Calculated properties

* a shorted capacitor of wurtzite AlN (0001) between Rh(111) electrodes, 8 cation planes thick, fcc Rh strained to fit the film, abrupt single-domain model: PBEsol with a finer k-mesh on r2SCAN+rVV10 geometries (remark: the same calculation in r2SCAN+rVV10 missed its lab check; includes any change in the interface's bonding) change in electron Schottky barrier height on polarization reversal (P away from minus toward the electrode) 0.06 eV
* CH₃C(CH)C(CH₃)CHO* → CH₃C(C)C(CH₃)CHO* + H* on Ru(10-15): rev-vdW-DF2 length of the breaking C-H bond in the transition state 1.50 angstrom, magnitude of the imaginary vibrational wavenumber at the saddle point, slab kept rigid 700 cm^-1, net Bader charge on the adsorbate in the activated complex -1.02 e, ZPE correction to Ea,fwd -0.17 eV
* SiH3OC(CH3)(CHC(CH3)(O)) adsorbed on Co/Si-terminated CoSi2(110): detailed balance with unit sticking on rev-vdW-DF2 (remark: this method missed its lab check on binding energies; a lower, chelated state may have been missed; some starts fell apart, so it may be short-lived) desorption rate constant at 200 °C, log10(k/s⁻¹) 0.2, desorption rate constant at 300 °C, log10(k/s⁻¹) 3.5, desorption rate constant at 400 °C, log10(k/s⁻¹) 5.8
* hydrogenated amorphous silicon nitride (SiN:H) with 20% H (modelled as Si44N62H26), reaction Si-H + H2S → Si-SH + H2 of one molecule with one Si-H bond, at one 1.48 Å bond picked as typical, with the attacked Si bonded to 2 H and 2 N, and the leaving H to 1 Si: r2SCAN+rVV10 (remark: barely checked against measurements; the glass is a bond-switching model; other bonds change too; probably about 0.2 eV too low, to judge by coupled cluster on molecules; includes the molecule's move from another atom, where it may react more easily) activation energy relative to the molecule's lowest-energy state next to the bond 1.09 eV
* unmodified (-111) face of monoclinic-phase HfO₂, etch step PF3(g) → F (on 1 Hf) + PF2 (on 2 Hf and 1 O) (PF3 breaking its P-F bond), 1.31 nm² supercell: r2SCAN+rVV10 (remark: the saddle covers only a later part of the step) Bader charge of the reacting Hf atom at the transition state 2.75 e, Bader charge of the reacting O atom at the transition state -1.53 e, Bader charge of the reacting P atom at the transition state 2.35 e, Bader charge of the reacting F atom at the transition state -0.74 e
* C adatom overlayer on Ir(211), supercell area of 1.09 nm²: rev-vdW-DF2 (remark: the surface itself rearranges; lies above a mixture of thinner and denser layers in rev-vdW-DF2) φ (coverage 9.1 nm⁻²) 5.55 eV, average QTAIM (Bader) charge per adsorbate at 9.1 nm⁻² -0.50 e
* β-gallium sesquioxide in C2/m, vacancy on the O sublattice, 3-fold O site (2 tetrahedral Ga neighbors), q = +2, without phonon–carrier scattering, n_def = 1e20 cm⁻³, isotropic average: r2SCAN + T-matrix and Boltzmann transport (remark: this method missed its lab check on dopants that give free carriers; the defect's scattering is probably a little low; a lower structure may have been missed; this charge state may not be the stable one) κL at 200 K 20.3 W m⁻¹ K⁻¹, κL at 400 K 10.6 W m⁻¹ K⁻¹, κL at 600 K 7.36 W m⁻¹ K⁻¹
* electron-induced cleavage of a free IrO₂(OH) molecule into neutral IrO₂, the OH⁺ fragment ion and 2 outgoing electrons: ωB97M-V//ωB97X-D3(BJ) (remark: not checked against measurements) thermodynamic energy threshold E_thr at 0 K 16.41 eV